DFT results

[HSE06 ΔSCF on r2SCAN geometries] amorphous InGaZnO4 (cooled at 3 K/ps), O atom (neighbours Zn at 2.14 Å (which has 4 O), In at 2.28 Å (6 O), In at 2.30 Å (6 O), In at 2.33 Å (6 O), In at 2.42 Å (6 O)), defect-free, quenched sample 4 (remark: not checked against measurements; a learned potential made the glass): O 1s core-level shift (CLS) from the mean O binding energy in the pristine film = -0.35 eV
[r2SCAN + SOC] K3Au5Pb (Imma), r2SCAN structure, axes a < c < b: resistivity–mean free path product for transport along a, constant-λ approximation = 30.3 ×10⁻¹⁶ Ω m², ρλ along the b axis at constant λ = 106 ×10⁻¹⁶ Ω m², product of bulk resistivity and electron mean free path for current along c, with constant mean free path = 79.1 ×10⁻¹⁶ Ω m², resistivity-mean free path product ρλ in the constant-λ approximation (from the orientationally averaged conductivity) = 54.5 ×10⁻¹⁶ Ω m²
[r2SCAN+rVV10] wurtzite AlN(0001) film sandwiched between Co-terminated CoSi2(001) electrodes under short-circuit conditions, 8 cation planes thick, fluorite-type CoSi2 strained to fit the film, abrupt single-domain model, planes counted from the interface that the polarization points away from (remark: not checked against measurements; an electrode reconstructed): average Bader charge of the cations in cation plane 1 = 2.40 e, average Bader charge of the cations in cation plane 2 = 2.40 e, average Bader charge of the cations in cation plane 3 = 2.40 e, average Bader charge of the cations in cation plane 4 = 2.40 e, average Bader charge of the cations in cation plane 5 = 2.40 e, average Bader charge of the cations in cation plane 6 = 2.40 e
[DFT-r2SCAN] elemental silicon (Fd-3m), intrinsic SF on (111), under 2% compressive biaxial strain in the plane (remark: not checked against measurements): fault energy per unit area = 29.0 mJ/m²
[rev-vdW-DF2] fluorine adatom layer on the silicon-terminated CoSi2(111) surface, 1.12 nm² cell (remark: the surface itself rearranges; lies above a mixture of thinner and denser layers in rev-vdW-DF2; the thin slab's top layer has slid): Φ at 9.0 adsorbates per nm² = 6.95 eV, layer-averaged Bader charge of the adsorbates at a surface density of 9.0 nm⁻² = -0.84 e, Φ at 9.9 adsorbates per nm² = 6.90 eV, layer-averaged Bader charge of the adsorbates at a surface density of 9.9 nm⁻² = -0.84 e, Φ at 11.7 adsorbates per nm² = 6.96 eV, layer-averaged Bader charge of the adsorbates at a surface density of 11.7 nm⁻² = -0.83 e
[TASK on r2SCAN geometries] F-43m InAs host with oxygen incorporated at 3.7% of the arsenic lattice positions (6.6×10²⁰ cm⁻³), periodic array of neutral dopants, at the undoped r2SCAN+rVV10 lattice, no spin-orbit coupling (remark: not checked against measurements; its carriers are neither clearly free nor bound; the conduction band edge is ill-defined): ΔE of the lowest split CBM level (doped minus undoped) = -0.882 eV, unfolded spectral weight of the lowest component of the split conduction band minimum = 51 %, doping-induced energy shift of the second level from the bottom of the split CB edge manifold = 0.558 eV, spectral weight of the second-lowest sublevel of the split CBM = 45 %
[LAK] interstitial-type B defect in an electrode/dielectric/electrode stack of Mo(110) and amorphous Al2O3, 1.6 Å from the electrode's outer plane at interface 1, 8.9×10¹³ per cm² (remark: one site in one model; includes a wider rearrangement of the stack; another form of the defect shifts it differently; only its sign was checked against measurements): shift of the metal/oxide barrier for electrons (positive toward higher effective work function) = -0.16 eV
[CCSD(T) with measured sublimation enthalpies and rev-vdW-DF2's formation energy of the solid] reaction 5 Nb(CH3)3Cl2(g) + 3 SiCl4(g) + 37/2 H2(g) → Nb5Si3(s) + 15 CH4(g) + 22 HCl(g): reaction enthalpy at 298 K = -5.23 eV
[RPBE on rescaled rev-vdW-DF2 geometries] S in place of one Mo atom 1.5 Å below the Si-terminated Mo3Si(110) surface, S relaxes off the site (remark: the same calculation in rev-vdW-DF2 missed its lab check on pure metals): substitutional formation energy E_f (μ_S from gaseous H2S minus H2, μ_Mo from bulk solid Mo) = 0.97 eV, segregation energy E_seg with respect to the same type of site at a depth of 4.1 Å (negative if this site is favoured) = -1.21 eV
[PBE0-D3(BJ)//ωB97X-D3(BJ)] removal of one bromine atom from an isolated IrCl3Br molecule to leave IrCl3 (remark: not checked against measurements; a ground state's spin is unsure): bond dissociation energy D_0 = 1.88 eV
[r2SCAN with HSE06 band edges] α-trisilicon tetranitride, Sc substituting for Si (ScSi), on the 6c site with 4 N neighbours at a mean 1.74 Å (remark: less sure for a partly filled d or f shell; the host's gap may be too narrow; this method missed its lab check): (+/−) defect level above the top of the valence band = 0.91 eV, (+/−) defect level below the bottom of the conduction band = 5.23 eV
[BEEF-vdW on rescaled rev-vdW-DF2 geometries] single substitutional Ta impurity in the surface plane of Nb(110) (remark: the same calculation in rev-vdW-DF2 missed its lab check on pure metals): energy to replace one niobium atom with tantalum using the elemental solids as reservoirs = 0.18 eV, segregation energy E_seg with respect to the same type of site at a depth of 4.6 Å (negative if this site is favoured) = 0.20 eV